DFT results

Formula  System  Method  Remark  Quadrupole coupling C_Q of ¹⁷O [MHz]
melt-quenched amorphous InGaZnO4 (quench rate 270 K/ps)  O atom (bonded to 1 In and 3 Zn at 1.97 to 2.20 Å), defect-free, melt-quenched sample 4  r2SCAN with semicore states  such values missed their lab check; a learned potential made the glass  2.21